Compound & System & Theory & Remark & Result \\
\hline
reaction Mo(C6H6)2* + O* → Mo(C6H6)* + cyclo[CH(O)CHCHCHCHCH]* on Mo(110) & - & harmonic transition-state theory on RPBE//rev-vdW-DF2 & the path may rise further; only an estimate, as no saddle converged & log₁₀(k$_{1}$/s⁻¹), forward step, per site with θ = 1 for each adsorbed reactant, T = 200 °C -0.2; log₁₀(k$_{1}$/s⁻¹), forward step, per site with θ = 1 for each adsorbed reactant, T = 300 °C 1.9; log₁₀(k$_{1}$/s⁻¹), forward step, per site with θ = 1 for each adsorbed reactant, T = 400 °C 3.4; log10 of the reverse rate constant in s⁻¹ at 300 °C, per site at unit coverages -1.4 \\
the reaction tmm* → CH2C(CH)CH2* + H* on Ru(10-11) & tmm: trimethylenemethane & harmonic transition-state theory on RPBE//rev-vdW-DF2 & - & lg(k$_{fwd}$/s⁻¹) at 200 °C 9.1; lg(k$_{fwd}$/s⁻¹) at 300 °C 9.8; lg(k$_{fwd}$/s⁻¹) at 400 °C 10.3; log10 of the reverse rate constant in s⁻¹ at 300 °C, per site at unit coverages 8.3 \\